Q: What does r2SCAN give for Rh substituting for Ti (8-fold site) in Ti5Si3 [P63/mcm] (1 in 20)?
A: The N(E) within ~0.4 eV of EF is 0.673 states/eV per atom.

Task: estimate the HSE06 result for the (101) facet of Zn₂GeTe₄ [#121] (5.3 Å thick film).
Answer: mean distance to the closest neighbouring atom 2.566 Å, vertical distance between the film's topmost and bottommost nuclei 4.105 Å and minimum atomic pair distance r_min 2.550 Å